First-principles data

At the DFT (LDA) level, C4H9NO4S (Pc, #7) shows a calculated band gap of 3.89 eV.